Simulation summary

## CaLu2HfO6 (No. 4)
r2SCANh results
volume: 13 Å³ per atom

## YNiSn (No. 62)
r²SCAN results
theoretical density: 7.28 g cm⁻³
cohesive energy: 4.72 eV/atom
DOS at the Fermi level: 0.52 per eV per atom

## Be2Al2O5 (No. 15)
GGA-PBE results
magnetic moment: 0.0 μB per atom

## NaYO2 (R-3m)
GGA-PBE results
theoretical density: 4.22 g cm⁻³
energy relative to competing phases: -106 meV atom⁻¹
cohesive energy: 5.67 eV/atom

## Ca4La2Au2Cd (Immm)
r²SCAN results
enthalpy of formation: -0.5 eV/atom

## LiFeF3 (No. 1)
r²SCAN results
enthalpy of formation: -2.6 eV/atom

## Na3AuPb4 (No. 111)
r2SCAN+rVV10 results
theoretical density: 6.61 g cm⁻³
cohesive energy: 2.51 eV/atom
DOS at the Fermi level: 0.216 per eV per atom

## CuMo2O7 (No. 2)
r²SCAN results
site magnetic moment (max.): 0.67 μB
magnetisation μ_0M: 0.00 T
min(E_non-FM) − E_FM: -1 meV per magnetic atom